First-principles data

| Crystal | Symmetry | Theory | Result |
|---|---|---|---|
| ZrAu4Ga2 | R-3m | r²SCAN | spectral reflectance R(λ) at 450 nm 53 %; spectral reflectance R(λ) at 550 nm 52 %; spectral reflectance R(λ) at 633 nm 59 %; spectral reflectance R(λ) at 650 nm 59 % |
| YRh2GaGe | I4mm | r²SCAN | avg. Bader charge (Y) 1.80 e; avg. Bader charge (Rh) -0.81 e; avg. Bader charge (Ga) 0.04 e; avg. Bader charge (Ge) -0.22 e |
| MgV4O8F4 | P1 | r²SCAN+U | stiffness matrix element C45 0.8 GPa; stiffness matrix element C46 0.7 GPa; stiffness matrix element C56 11.3 GPa |
| CsTl2ScCl6 | R-3 | r²SCAN+rVV10 | theoretical minimum direct band gap with spin-orbit coupling 3.97 eV |
| Y6AsP2S3 | C2/m | r²SCAN | main component V_zz of the EFG tensor at As 1.40 ×10²¹ V/m²; arsenic electric field gradient (EFG) asymmetry parameter 0.25; As NQCC (absolute value) 10.5 MHz; highest-frequency As NQR line 5.30 MHz; main component V_zz of the EFG tensor at P 0.62 ×10²¹ V/m²; phosphorus electric field gradient (EFG) asymmetry parameter 0.07 |
| NH4VO3 | Pbcm | r²SCAN+rVV10 | main component V_zz of the EFG tensor at N 0.85 ×10²¹ V/m²; nitrogen electric field gradient (EFG) asymmetry parameter 0.76; N NQCC (absolute value) 0.418 MHz; highest-frequency N NQR line 0.393 MHz; main component V_zz of the EFG tensor at V -2.84 ×10²¹ V/m²; vanadium electric field gradient (EFG) asymmetry parameter 0.69 |
| La2CuAl | P21/m | r²SCAN | hyperbolic spectral bandwidth Δ(ħω) 0.00 eV; average interband dielectric loss factor ε″ over the 800–2500 nm band 36 |
| Tl2Cd(CO3)2 | R-3m | r²SCAN+rVV10 | d_NN(C–O) 1.29 angstrom; d_NN(Cd–O) 2.27 angstrom; d_NN(Tl–O) 2.86 angstrom |